{"formula": "amorphous 2:1:3 indium-gallium-zinc oxide", "case": "Zn atom (bonded to 4 O; 3.23 Å from the defect) at an O vacancy (charge +2; the missing O was bonded to 2 Ga and 2 Zn; nearest metals Ga at 2.1 Å, Zn at 2.2 Å, Zn at 2.4 Å, Ga at 2.4 Å and Zn at 3.2 Å)", "xc": "LAK on r2SCAN geometries", "remark": "such values missed their lab check; a learned potential made the glass", "⁶⁷Zn NQCC (C_Q) [MHz]": 25.0}
{"formula": "amorphous gallium zinc oxide with an atomic Ga:Zn ratio of 1:1", "case": "Zn atom (bonded to 4 O; 3.45 Å from the defect) at an O vacancy (charge +2; the missing O was bonded to 2 Ga and 1 Zn; nearest metals Ga at 2.7 Å, Ga at 3.2 Å, Ga at 3.3 Å, Zn at 3.4 Å and Ga at 3.5 Å)", "xc": "LAK on r2SCAN geometries", "remark": "such values missed their lab check; a learned potential made the glass; includes a lasting rearrangement of the glass", "⁶⁷Zn NQCC (C_Q) [MHz]": 13.8}